Simulation summary

Q: What does HSE06 give for the tungsten silicide W₂Si (#164) (on the lattice of W2Al)?
A: The calculated band gap is 0.00 eV.

Q: What does PBEsol give for Na3ReO4 (I-42m)?
A: The static permittivity is 9.0.

Task: estimate the HSE06 result for Cd4Se2STe (Cmmm).
Answer: calculated band gap 0.00 eV

Task: estimate the r²SCAN result for Rh7Ga (Fm-3m).
Answer: electron-phonon coupling constant λ 0.390 and electrons' mean free path at 300 K 6.470 nm